First-principles data

Fe4As3PSe4 (P-1), P-1 order with 40% unlike pairs by r²SCAN => atomic volume 15 Å³ per atom
Sc6RuTe2 (P-62m), -2.25% uniaxial strain along [1-100], other dimensions held by GGA-PBEsol (remark: doubtful: the cells may differ in a second way, such as a distortion that only some of them made, so their differences needn't come from the stated change) => electronic DOS in a window of about ±0.2 eV centered on the Fermi energy 0.994 states/eV per atom
Cu2CdSiTe4 (Aem2) by HSE => 50th-percentile optical transition energy 4.645 eV, relative energy vs. I-42m ordering 22.59 meV/atom
Pb2SnCdTe4 (R3m), R3m order with 10% unlike pairs by MS-B86bl (remark: doubtful: it includes the strain energy of another functional's geometry) => E_form -0.3 eV per atom